DFT results

Compound & Space group & Functional & Total magnetic moment per atom [μB per atom] \\
\hline
Cu2SiSe3 & Cc & B3LYP & 0.00 \\